According to MS2, the neutral tantalum vacancy in Al9NbTa2 [C2/m, No. 12] (24-atom simulation cell) has a density of states within about 0.4 eV of the Fermi energy of 0.205 states/eV per atom.

According to DFT-PBEsol, zinc at the tin position in D019 SnFe3 [P63/mmc, No. 194] (25% Zn-doped) has a density of states within about 0.4 eV of the Fermi energy of 0.743 states/eV per atom, a spin polarisation in the vicinity of the Fermi level of -28.04 %, a total spin moment per cell of 27.12 Bohr magnetons and a highest spin moment of any atom of 2.326 Bohr magnetons.

According to revPBE, TiNb3Ta2C6 [Pm, No. 6] has a density of states within about 0.4 eV of the Fermi energy of 0.343 states/eV per atom.

According to DFT-PBEsol, tantalum at the niobium position in anti-NiAs-type niobium(III) nitride (5.56% Ta-doped) has a density of states within about 0.4 eV of the Fermi energy of 0.206 states/eV per atom.

According to DFT-PBE, NbTa2C3 [C2/m, No. 12] has a density of states within about 0.4 eV of the Fermi energy of 0.339 states/eV per atom.

At the optB88-vdW level, the neutral nitrogen vacancy (next to 3 Nb and 3 Ta) in Nb2TaTiN4 [P3m1, No. 156] (32-atom simulation cell) shows a density of states within about 0.4 eV of the Fermi energy of 0.380 states/eV per atom.

According to DFT-PBE, body-centered cubic elemental rubidium has a density of states within about 0.4 eV of the Fermi energy of 0.890 states/eV per atom.

At the DFT-PBE level, the neutral arsenic vacancy in Al2Ga2N3As [P3m1, No. 156] (32-atom simulation cell) shows a density of states within about 0.4 eV of the Fermi energy of 0.143 states/eV per atom.